Computed values

With v2-sregTM, we obtain for a substitutional Fe impurity at the Ti site (site 1 of 2) in tetragonal NbTi2HfN4 [No. 99] (substituted fraction x = 1/8) a density of states within about 0.4 eV of the Fermi energy of 0.405 states/eV per atom, a spin polarization around the Fermi energy of -5.24 %, a net spin magnetic moment per cell of 3.186 Bohr magnetons and a largest local spin magnetic moment μ_spin of 3.063 Bohr magnetons. Calculations on Sb2AsTe2 [C2/m] with rev-vdW-DF2 yield a density of states within about 0.4 eV of the Fermi energy of 0.297 states/eV per atom.